DFT results

[PBEsol on HSE06 geometries] hexagonal boron nitride, defect pair of a B-on-N antisite defect and a Mg-for-B substitution, at the measured lattice, charge 0, spin 1/2, about C1 symmetry, nucleus: N with 3 B at 1.42 to 1.47 Å, 2.72 Å from the atom with the most spin: isotropic ¹⁴N hfcc = 0.23 MHz, ¹⁴N anisotropic hyperfine constant b (A∥ = a + 2b) = 1.87 MHz, quadrupolar coupling constant C_Q for nitrogen-14 = 0.70 MHz, Voronoi spin population of the atom = 0.035 electrons
[DFT (PBEsol)] Nb_3 cluster adsorbed on the α-cristobalite SiO2(101) surface at a coverage of 4.9 single silanols/nm², lowest form found, unreacted with the surface (remark: the same calculation in r2SCAN+rVV10 missed its lab check; may include a change of the surface itself; rests on an intact structure that is metastable against reacting with the surface; the program warned about an electronic state): cluster binding energy per atom with respect to atoms in vacuum (> 0 if bound) = 4.15 eV
[r2SCAN meta-GGA] Ga_Ni substitutional defect in amorphous Ni55W45, mean over sites (remark: not checked against measurements; a learned potential made the glass): substitutional energy with respect to bulk gallium and bulk nickel = -0.35 eV
[HSE06 ΔSCF on r2SCAN geometries] amorphous InGaZnO4 generated with a cooling rate of 3 K/ps, In atom (with a share of the trapped electrons; neighbours O at 2.26, 2.32, 2.33 and 2.51 Å; nearest metal Zn at 2.93 Å; 1.63 Å from the defect) at an O vacancy (charge 0; the missing O was bonded to 1 In, 1 Ga and 1 Zn; nearest metals Zn at 1.5 Å, In at 1.6 Å, Ga at 2.6 Å, Ga at 3.3 Å and In at 3.7 Å) (remark: not checked against measurements; a learned potential made the glass): E_B(In 3d) − ⟨E_B(In 3d, defect-free film)⟩ = -0.38 eV
[r2SCAN with HSE06 band edges] orthorhombic YF3 [Pnma], Br on F's site, on the 4c site with 3 Y + 8 F neighbours at a mean 2.63 Å, in the growth that favours it most, with chemical potentials relative to the elements of -2.82 eV for Br and -5.93 eV for F (remark: an unsure finite-size correction; not checked against measurements): defect formation energy at the valence band maximum (q = +4) = -5.46 eV, defect formation energy at the valence band maximum (q = +3) = -3.90 eV
[r2SCAN on HSE06 geometries] AlN (aluminum nitride), defect pair of a Si-for-Al substitution and the Al vacancy, charge +1, spin 3/2, about C1 symmetry (remark: the ground state is unsure): combined contribution of all aluminum atoms to the net spin magnetisation = 0.01 electrons, combined contribution of all nitrogen atoms to the net spin magnetisation = 2.99 electrons, combined contribution of all silicon atoms to the net spin magnetisation = 0.00 electrons
[PBEsol ΔSCF on r2SCAN+rVV10 geometries] bare amorphous HfO2, Hf atom (in Cl3Hf; bonded to 3 Cl, and to 2 O of the surface) of reacted HfCl4 (split into Cl3Hf (on Hf and O) and Cl (on Hf)), coverage 0.84 per nm² (remark: its lab check passed, but had no case like this; one small patch, and a learned potential made the glass; other products may be lower; less sure for a transition metal in a compound): ΔBE(Hf 4f7/2) vs. the substrate peak = 0.51 eV
[TASK] As vacancy near the pseudomorphic In0.5Al0.5As/In0.5Ga0.5As(001) interface, 3.7 Å into the In0.5Ga0.5As from interface 1, at a site bonded to 2 Ga + 2 In (remark: one site in one model; one charge is only metastable; the same calculation in HSE06 missed its lab check): thermodynamic charge-state transition energy (+3/+2) from the valence band top of In0.5Ga0.5As = -0.27 eV, thermodynamic charge-state transition energy (+3/+1) from the valence band top of In0.5Ga0.5As = -0.53 eV, thermodynamic charge-state transition energy (+2/+1) from the valence band top of In0.5Ga0.5As = -0.79 eV
[HSE06 hybrid DFT] Ga dangling bond with three N back-bonds and added SH near the SiO2 interface on the polar faces of GaN, 0.7 Å into the GaN from interface 1, the Ga face, (0001), of GaN against SiO2 (remark: one site in one model; its depth differs with its charge): integrated spin density in charge state +1 = 1 μ_B, largest local magnetic moment by Hirshfeld analysis, on S, charge state +1 = 0.63 μ_B
[DFT-LDA] zb-Al0.67Sc0.33N:Ca,Si with Ca on 8.33% and Si on 8.33% of cation sites, stress-free, one quasi-random Al24Sc16Si4Ca4N48 cell (remark: not checked against measurements): energy relative to the wurtzite phase = 88.7 meV per formula unit
[RPBE//r2SCAN+rVV10] β-phase ZrF4(-111), ligand transfer F* + SiBr4 → Br* + SiFBr3, which hands Br to a top Zr atom (originally bonded to 6 F), 1.80 nm² cell (remark: r2SCAN+rVV10 missed its lab check on barriers): forward activation barrier starting from the adsorbed reactant = 1.00 eV, relative energy of the transition state, with the separated reactants as zero = 1.40 eV, barrier for the reverse step, starting from the adsorbed products = 1.12 eV, max_(i<j) (E_j − E_i) along the reaction path, including desorption = 1.40 eV
[optB88-vdW//rev-vdW-DF2] MoO2Cl* dissociation into MoO2* and Cl* on Si-terminated Mo3Si(110) with 8.9 preadsorbed O atoms per nm², 1.35 nm² cell (remark: the same calculation in rev-vdW-DF2 missed its lab check on clean surfaces' barriers; the layer has a lower arrangement that the search missed; the surface itself rearranges; the layer rearranges into a higher form than its reference, and a lower one may exist): ΔE_a,app (covered − clean), with gas-phase reference states = 0.48 eV
[r2SCAN meta-GGA] OsAl [Pm-3m, no. 221], freestanding (100) thin film (t = 1.95 nm), 13 atomic layers, both faces Al-terminated, 300 K, current along [011] (remark: not checked against measurements): ballistic conductance per unit width at E − E_F = -0.2 eV = 29.0 G₀/nm, ballistic conductance per unit width at E − E_F = -0.1 eV = 28.3 G₀/nm, ballistic conductance per unit width at E − E_F = +0.1 eV = 24.7 G₀/nm, ballistic conductance per unit width at E − E_F = +0.2 eV = 21.8 G₀/nm
[r2SCAN meta-GGA] Ti (titanium) [P6_3/mmc, no. 194] (remark: not checked against measurements): area-normalized bulk ballistic conductance G_bal/A along [11-20] at 300 K = 0.612 ×10¹⁵ S/m²
[LAK on r2SCAN geometries] amorphous In-Ga-Zn oxide (In:Ga:Zn = 1:2:1), In atom (bonded to 6 O; 2.94 Å from the defect) at interstitial H (charge -1; as a hydroxyl; nearest metals In at 2.7 Å, In at 2.9 Å, Ga at 3.1 Å, Ga at 3.2 Å and In at 3.2 Å) (remark: such values missed their lab check, which had only other elements; a learned potential made the glass; metals trap two of the electrons, and in HSE06 such forms are almost never as stable as charge +1; includes a lasting rearrangement of the glass): ¹¹⁵In quadrupolar coupling constant C_Q = -164 MHz
[r2SCAN meta-GGA] AlSb (aluminum antimonide) [F-43m, no. 216], in shear on (111) along [1-10], other stresses relaxed: τ_true at shear strain γ = 21% = 4.57 GPa, τ_true at shear strain γ = 24.5% = 4.92 GPa, τ_true at shear strain γ = 28% = 5.09 GPa, τ_true at shear strain γ = 31.5% = 5.16 GPa, τ_true at shear strain γ = 35% = 5.00 GPa
[ωB97X-D3(BJ)] gaseous HfCl3(hmds)⁺, doublet, cation of: (bis(trimethylsilyl)amido)trichlorohafnium: Hirshfeld atomic charge of Hf = 0.73 e, q_Hirshfeld per Cl atom = -0.11 e, summed Hirshfeld atomic charges of the bis(trimethylsilyl)amido ligand = 0.59 e, Hirshfeld N_α − N_β for the Hf atom = 0.04, Hirshfeld spin population per Cl atom = 0.01, Hirshfeld spin population on the bis(trimethylsilyl)amido ligand = 0.94
[RPBE ΔSCF on r2SCAN+rVV10 geometries] bare, distorted (100) surface of cubic TaN, N atom (bonded to 2 N, and to Ta of the surface) of intact adsorbed benzotriazole, coverage 0.65 per nm² (remark: not checked against measurements; the thin slab distorts; the surface is metastable, as it has a lower form; the slab is probably too thin, so it may be 0.4 eV off): core-level N 1s binding-energy shift (relative to N bonded to 2 N in gaseous benzotriazole, after adding the adsorbate-free surface's work function) = -3.66 eV
[DFT (PBEsol)] CuGaP2S6 monolayer, CuInP2S6 structure type, in a form with no polar shift, on its own relaxed lattice (remark: not checked against measurements): total-energy difference E_tot − E_tot(polar) = 163.33 meV per 10-atom cell
[LAK on r2SCAN geometries] indium zinc oxide (amorphous, 5 In per 1 Zn), O atom (bonded to 3 In at 2.03 to 2.08 Å), defect-free, quenched sample 3 (remark: such values missed their lab check; a learned potential made the glass): ¹⁷O quadrupole coupling constant (C_Q) = 4.95 MHz
[LDA + Kubo-Greenwood on PBEsol geometries] NiSi [Pnma], randomly placed Pd atoms on Ni sites, 3.1 per 100 lattice sites, or 6% of the Ni sites, atoms at rest, averaged over directions (remark: the extrapolation to zero broadening is over 20% unsure; may be somewhat high, as the method gives the perfect crystal a resistivity too): residual resistivity ρ_0 = 3.9 μΩ-cm, ratio of residual resistivity ρ_0 to defect content = 1.2 μΩ cm per % of sites
[RPBE] a single Nb adatom on TiN(111), with a full layer of F in the places of the next N, including any reaction with the surface (remark: the same calculation in r2SCAN+rVV10 missed its lab check; it reacts with the surface, and a lower structure may well be missing; an idealized termination): binding energy relative to the free atom (positive = bound) = 2.57 eV
[r2SCAN on r2SCAN+rVV10 geometries] hydroxylated α-Al2O3(0001) termination with 15.3 μ-OH/nm², Si atom (in Cl4Si2; bonded to Cl and Si, and to 2 O of the surface) of the adsorbed product of the step O-H* + O-Si(SiCl3)Cl2* → (O)2Si(SiCl3)Cl* + HCl (earlier: Si2Cl6 binds at O-H and loses Cl as HCl; SiCl3 = trichlorosilyl), coverage 0.73 per nm² (remark: the product may have lower forms): ground-state q_Bader(Si) = 2.67 e, net Bader charge of the core-ionized silicon atom, core-hole charge included = 1.98 e, Bader electron gain ΔN of the adsorbate in response to core ionization (overestimates the transferred charge) = 0.45
[optB88-vdW//rev-vdW-DF2] surface reaction SiH3N(CH3)2(a) → N(CH3)2(a) + SiH3(a) on Si-terminated TaSi2(10-12) with Br preadsorbed at 7.9 atoms nm⁻², 1.53 nm² cell (remark: the same calculation in rev-vdW-DF2 missed its lab check on clean surfaces' barriers; the surface itself rearranges; an adsorbed state may be short-lived; it may split as it lands; the layer has a lower arrangement that the search missed; the saddle has no imaginary mode on a rigid slab; the layer rearranges into a higher form than its reference, and a lower one may exist; may include a further rebuilding of the surface; a lower path, on which other bonds change too, may exist): activation energy (E_a) relative to the adsorbed reactant state = 3.88 eV
[r2SCAN+rVV10] fluorinated monoclinic ZrO2(-111) surface at a F coverage of 18.0 nm⁻², ligand transfer F* + AlH(CH3)2 → H* + AlF(CH3)2, which hands H to a top Zr atom (originally bonded to 5 F and 3 O), 1.33 nm² cell (remark: the saddle may be that of another motion; the starting site has a lower form; the surface is metastable, as it has a lower form): atomic charge of the reacting Zr atom at the transition state from Bader analysis = 2.72 e, atomic charge of the reacting F atom at the transition state from Bader analysis = -0.86 e, atomic charge of the reacting Al atom at the transition state from Bader analysis = 2.40 e, atomic charge of the reacting H atom at the transition state from Bader analysis = -0.51 e
[r2SCAN with semicore states] amorphous In-Ga-Zn oxide (In:Ga:Zn = 2:1:2), O atom (bonded to 2 In, 1 Ga and 1 Zn at 1.90 to 2.19 Å), defect-free, quenched sample 6 (remark: such values missed their lab check; a learned potential made the glass): ¹⁷O quadrupole coupling constant (C_Q) = -1.26 MHz
[harmonic transition-state theory on optB88-vdW//rev-vdW-DF2] reaction Al(Me-amd)Cl2* → AlCl2* + Me-amd* on Al-terminated NiAl(100), Me-amd: N,N'-dimethylacetamidinate (remark: the same calculation in rev-vdW-DF2 missed its lab check on barriers): log10 of the forward rate constant in s⁻¹ at 200 °C = 5.8, log10 of the forward rate constant in s⁻¹ at 300 °C = 7.2, log10 of the forward rate constant in s⁻¹ at 400 °C = 8.3, log10 of the reaction probability per gas-surface collision at 300 °C = 0.0
[r2SCAN+rVV10] acetic acid adsorbed on GaN(0001), with three Cl for every four top Ga atoms, coverage 0.95 per nm², intact (remark: the slab has an unscreened polarization field; a bond of the surface opens): minimum O-Ga distance between adsorbate O and surface Ga = 1.88 angstrom, shortest hydrogen bond donated by the adsorbate's O-H group, H···Cl distance = 1.96 angstrom, maximum change in C–O bond length upon adsorption = -0.070 angstrom, maximum change in O–H bond length upon adsorption = 0.031 angstrom, largest change in C-C bond length on adsorption = -0.013 angstrom
[ωB97M-V//ωB97X-D3(BJ)] vapor-phase conversion of InCl3 and SiF4 into InCl2F and SiClF3 by exchange of ligands (remark: not checked against measurements): Δ_rH(298 K) = 108.3 kJ mol⁻¹, Δ_rG(100 °C, 1 bar) = 99.2 kJ mol⁻¹, Δ_rG(200 °C, 1 bar) = 96.6 kJ mol⁻¹, Δ_rG(300 °C, 1 bar) = 93.9 kJ mol⁻¹, Δ_rG(400 °C, 1 bar) = 91.2 kJ mol⁻¹
[PBE0-D3(BJ)/SMD//B3LYP-D4] Si–N bond cleavage in SiF3-NHSiH3 (silicon nitride cluster model) via acid hydrolysis with aqueous H3O⁺, 2 further explicit waters, etchant at 1 mol/L, associative path (remark: this method missed its lab check): free energy of adduct intermediate IM3 with respect to the isolated reactants at 25 °C = 4.9 kJ mol⁻¹, TS4 free energy referenced to the infinitely separated reactants (Si–O bond rupture and H transfer, 25 °C) = 38.2 kJ mol⁻¹, free energy of the adduct INT4 relative to the isolated reactants at 25 °C = 4.9 kJ mol⁻¹, Gibbs energy of the fifth transition state relative to the separated reactants (Si-N breaks and 2 H transfers, 25 °C) = 28.5 kJ/mol, Gibbs free energy of the product complex relative to the separated reactants at 25 °C = -40.0 kJ mol⁻¹
[RPBE on rescaled PBEsol geometries] Ru (ruthenium metal) [P6_3/mmc, no. 194], W solute atom at the (0001) surface, unreconstructed, with the B step (close-packed, with a triangular microfacet), on the vicinal (01-19) surface with terraces 10.5 Å wide on average, between A and B steps in turn, one W per 8.1 Å of step, with W in place of a top-layer Ru atom in the terrace's middle: local magnetic moment on W = 0.0 μ_B
[transition-state theory on HSE06-D3(BJ)//r2SCAN+rVV10] hydroxylated bixbyite In2O3(111), with 3.4 bridging OH per nm², reaction O-InMe2* → O-In(CH2)* + CH4 (hydrogen transfer between ligands; following O-H* + InMe3 → O-InMe2* + CH4; the grafted In is bonded to one O and one OH of the surface), 1.78 nm² cell (remark: not checked against measurements; a spin crossing wasn't calculated; charge probably enters the slab's conduction band, so it's sensitive to the k-mesh and method; its electronic state is in doubt): log k (base 10, s⁻¹), 100 °C = -18.5, log k (base 10, s⁻¹), 200 °C = -11.8, log k (base 10, s⁻¹), 300 °C = -7.4, log k (base 10, s⁻¹), 400 °C = -4.3